DFT results

## AlAsS4 in I-4
RPA@r2SCAN results
remark: doubtful: it includes the strain energy of another functional's geometry
ΔHf: -0.7 eV per atom

## Ca3Au2Zn2Sb4 in P-3m1, (0001) biaxial strain, ε = +2.4%
optB88-vdW results
density of states within about 0.4 eV of the Fermi energy: 0.101 states/eV per atom